Q: What does DLPNO-CCSD(T)/CBS//B3LYP-D4 plus ωB97M-V/SMD solvation give for H₃PO₄-assisted hydrolysis of the Si–O bond in the SiO₂ cluster model Si(OH)₃-OSiH₃ in aqueous solution (associative pathway, 3 additional explicit waters, etchant concentration 1 mol/L) (remark: this method missed its lab check; the change with temperature is unreliable)?
A: The log10 k (Eyring, per bond, k in s⁻¹, 80 °C, 1 M etchant) is -3.1 and the log10 k (Eyring, per bond, k in s⁻¹, 160 °C, 1 M etchant) is -2.3.

Q: What does r2SCAN with semicore states give for an O atom (bonded to 1 In and 2 Ga at 1.86 to 2.08 Å) in amorphous In-Ga-Zn-O (In:Ga:Zn = 3:1:2) (melt-quench model no. 6, without defects) (remark: such values missed their lab check; a learned potential made the glass)?
A: The ¹⁷O NMR quadrupolar coupling parameter C_Q is 3.44 MHz.

Q: What does r2SCAN give for H_i in a-Ga-Zn-O (Ga:Zn = 1:5) (150-atom supercell, sample 6) (remark: a learned potential made the glass; not checked against measurements)?
A: The average site energy over all O sites, referenced to the lowest-energy configuration found, q = +1 is 0.81 eV and the spread (standard deviation) of the site energies over all O sites, charge state +1 is 0.39 eV.

Q: What does transition-state theory on rev-vdW-DF2//r2SCAN+rVV10 give for the reaction O-[C4H12NSi]* + Hf(MeCp)2Me(OMe) → O-Hf(MeCp)2(OMe)* + [C4H12NSi]Me (Hf(MeCp)2Me(OMe) = methoxo(methyl)bis(methylcyclopentadienyl)hafnium) at a full inhibitor layer of bis(dimethylamino)dimethylsilane (bound by SiMe2(NMe2)2 + H* → SiC4H12N* + C2H7N; 1.7 per nm²), less one molecule per cell, on amorphous HfO₂ surface with an OH density of 6.7 nm⁻² (1.19 nm² surface unit cell, gas-phase pressure of 10 Pa) (remark: not checked against measurements; an unconfirmed saddle; one patch of a glass that a learned potential made; other bonds change too; with estimated vibrations)?
A: The log10 of the forward rate constant from the adsorbed state (s⁻¹) at 250 °C is -18.6.

Q: What does LAK + Landauer transport give for the asymmetric 52.2° grain boundary (5 -11 3)/(-5 -9 7) (Σ31) in bcc W (remark: the same calculation in r2SCAN missed its lab check)?
A: The AR is 1.74 fΩ m², the mean electron reflection probability for incidence from the (5 1̄1 3) grain is 56.6 %, the mean electron reflection probability for incidence from the (5̄ 9̄ 7) grain is 55.9 % and the G/A (Landauer) is 0.3239 ×10¹⁵ S/m².

Q: What does LAK on r2SCAN geometries give for an In atom (bonded to 5 O at 2.07 to 2.31 Å) in a-InGaZnO₄ obtained at a quenching rate of 270 K ps⁻¹ (melt-quench model no. 8, without defects) (remark: such values missed their lab check, which had only other elements; a learned potential made the glass)?
A: The C_Q(¹¹⁵In) is 187 MHz.

Q: What does B2GP-PLYP-D3(BJ)//ωB97X-D3(BJ) give for the gas-phase dissociative ionization e⁻ + Mo(cod)(CO) → Mo(cod)⁺ + CO + 2 e⁻ (cod: 1,5-cyclooctadiene) (remark: not checked against measurements; a ground state's spin is unsure)?
A: The thermochemical onset at 0 K is 8.05 eV.

Q: What does r2SCAN+rVV10 give for the etch step *MoCl + *Cl → MoCl2(g) (the Mo is an adatom, and takes Cl from the terrace) on Mo(110) with 0.9×10¹⁴ Cl/cm² on its terrace (1.12 nm² surface cell) (remark: not checked against measurements; the initial surface has a lower form; the open-shell product is less sure)?
A: The overall reaction energy to the desorbed products is 5.59 eV.